1. Zr-alloyed CaTiO3 perovskite with 2 Zr on the Ti sublattice per 8 formula units, one SQS supercell relaxed to zero stress, P21 symmetry, pseudocubic a ≤ b ≤ c: r2SCAN+rVV10 (remark: this method missed its lab check; functionals give different space groups) soft-mode wavenumber along a 46 cm-1, polar soft-mode frequency ω_SM along b 104 cm-1, ω_soft (E ∥ c) 114 cm-1, soft-mode fraction of the ionic dielectric constant along a 0.94, relative contribution of the soft mode to the lattice dielectric constant along b 0.44, proportion of the ionic dielectric response along c arising from the soft phonon 0.39
2. Al8Mo3 [No. 12], point defect Al_i, β = 101°: PBEsol + transition-state theory with r2SCAN vibrations (remark: the same calculation in r2SCAN missed its lab check on diffusion in compounds; the path runs obliquely to this direction) log10(D_defect,c / cm² s⁻¹) at 300 °C -14.2
3. low-cristobalite SiO2 (101) facet terminated by single silanols at 4.9/nm², N atom (in C6H19N3Sb; bonded to H, 2 C and Sb) of reacted Sb(NMe2)3 (turned into C6H19N3Sb (with H from the slab, on O)), adsorption density 0.61 nm⁻²: r2SCAN ΔSCF on r2SCAN+rVV10 geometries (remark: not checked against measurements; other products may be lower) initial-state part of the N 1s shift (relative to N bonded to 2 C and Sb in gaseous Sb(NMe2)3) 2.81 eV
4. substrate-free ZrO2 film 6 cation layers thick, cut parallel to the (112) plane of the tetragonal P42/nmc crystal, indices in the a, b, c = 3.6, 3.6, 5.2 Å setting, adsorbate-free, no symmetry breaking allowed: HSE06 on r2SCAN+rVV10 geometries (remark: not checked against measurements; keeps its phase only while its symmetry is held) E_surf (mean of both faces) 1.58 J/m2, relative energy ΔE referenced to monoclinic P21/c bulk 704.9 meV per cation, absolute electrostatic potential energy difference between the vacuum regions on either side of the slab 0.00 eV